DFT results

With rev-vdW-DF2//r²SCAN+rVV10, we obtain for an inhibitor layer of bis(dimethylamino)dimethylsilane (bound by SiMe2(NMe2)2 → SiC4H12N* + C2H6N*) on uncovered cubic TaN(100) in a distorted form (slab cell with a surface area of 1.54 nm²) (remark: r2SCAN+rVV10 missed its lab check on layers' densities and losses; its electronic state is in doubt) a saturation coverage (until sites run out or further molecules gain over 0.7 eV less than the first) of 1.3 molecules per nm².
With HSE06-D3(BJ)//r²SCAN+rVV10, we obtain for H2O adsorbed on a full inhibitor layer of methanethiol (bound by MeSH + OH* → CH3S* + H2O; 3.3 per nm²) on a-HfO2 with a surface OH coverage of 6.7 per nm² (slab cell with a surface area of 1.19 nm²) (remark: r2SCAN+rVV10 missed its lab check on layers' densities and losses; one patch of a glass that a learned potential made) a molecular adsorption energy (negative if bound) of -0.50 eV.
Calculations on the reaction O-H* + RuCpEt(CO)2 → O-Ru(C5H5)(CO)2* + C2H6 (RuCpEt(CO)2 = dicarbonyl(cyclopentadienyl)(ethyl)ruthenium) on (0001) surface of wurtzite CoO bearing 5.7 bridging OH groups per square nanometre, representing cobalt native oxide (A = 1.40 nm², P = 10 Pa) with transition-state theory on rev-vdW-DF2//r²SCAN+rVV10 (remark: this method missed its lab check on sticking probabilities; this method nearly closes the oxide's gap; with estimated vibrations) yield a log10 of the rate constant of the reaction from the adsorbed state in s⁻¹ (250 °C) of -3.1.
With transition-state theory on r²SCAN+rVV10, we obtain for the reaction [C4H9S]* + MoO2Cl2 → Cl* + [C4H9S]MoO2Cl at a full inhibitor layer of butanethiol (bound by BuSH → C4H9S* + ½ H2; 6.1 per nm²), less one molecule per cell, on clean copper (111) surface (A = 1.48 nm², P = 10 Pa) (remark: not checked against measurements; with estimated vibrations) a log10 of the prefactor of desorption of the gaseous product in s⁻¹ (400 °C) of 19.0 and a log10 of the rate constant of desorption of the gaseous product in s⁻¹ (400 °C) of 8.7.
With HSE06-D3(BJ)//r²SCAN+rVV10, we obtain for the reaction [C4H10O3Si]H* + MoCl5 → [C4H10O3Si]MoCl4* + HCl at a full inhibitor layer of butyltrihydroxysilane (bound by Si(nBu)(OH)3 + NH2* → SiC4H11O3* + NH3; 3.4 per nm²) on amorphous Si3N4 with 4.3 NH2 and 4.3 NH per 100 Å² of surface (slab cell with a surface area of 1.16 nm²) (remark: not checked against measurements; from a constrained structure, not a true saddle; its edge-sharing tetrahedra may be unusually reactive; its electronic state is in doubt; one patch of a glass that a learned potential made; the slab has a lower form) an activation barrier (from the adsorbed state) of 1.03 eV.
Calculations on the reaction Si-H* + RuO4 → Si-(RuO4·H)* on α-cristobalite SiO2(101) with 4.9 Si-H per nm² (1.63 nm² cell, gas at 10 Pa) with transition-state theory on r²SCAN+rVV10 (remark: this method missed its lab check on sticking probabilities; a lower, reacted state exists) yield a log10 of the net rate per site in s⁻¹, ignoring competing reactions (150 °C) of -0.8, a log10 of the net rate per site in s⁻¹, ignoring competing reactions (250 °C) of -0.5, a log10 of the net rate per site in s⁻¹, ignoring competing reactions (350 °C) of -0.2 and a log10 of the net rate per site in s⁻¹, ignoring competing reactions (450 °C) of 0.0.
Calculations on the reaction MoF6 → MoF6* (in which the surface's Si-Ge bond parts) on Si0.5Ge0.5(100) with Si-OH and Ge-H on every dimer, zigzagging between the two sides of the row (A = 1.22 nm², P = 10 Pa) with transition-state theory on r²SCAN+rVV10 (remark: this method missed its lab check on sticking probabilities; a spin crossing wasn't calculated; an electron probably moves on adsorption; its electronic state is in doubt; one random arrangement of the alloy; other bonds change too; the path was followed in a higher electronic state; with estimated vibrations) yield a log10 of the net rate per site in s⁻¹, ignoring competing reactions (150 °C) of 4.1, a log10 of the net rate per site in s⁻¹, ignoring competing reactions (250 °C) of 3.8, a log10 of the net rate per site in s⁻¹, ignoring competing reactions (350 °C) of 3.3 and a log10 of the net rate per site in s⁻¹, ignoring competing reactions (450 °C) of 2.6.
With transition-state theory on r²SCAN+rVV10, we obtain for the reaction C6H11O* + H2O → C6H12O + OH* at a full inhibitor layer of 3-hexyne (bound by hexyne + H* → C6H11*; 2.7 per nm²) on amorphous WO3 surface bearing 4.1 OH groups per square nanometer, a model of the native oxide on W metal (A = 1.46 nm², P = 10 Pa) (remark: this method missed its lab check on layers' densities and losses; one patch of a glass that a learned potential made; the loss may only thin the layer) a log10 of the net rate per site in s⁻¹, ignoring competing reactions (150 °C) of -13.1, a log10 of the net rate per site in s⁻¹, ignoring competing reactions (250 °C) of -10.6, a log10 of the net rate per site in s⁻¹, ignoring competing reactions (350 °C) of -8.8 and a log10 of the net rate per site in s⁻¹, ignoring competing reactions (450 °C) of -7.6.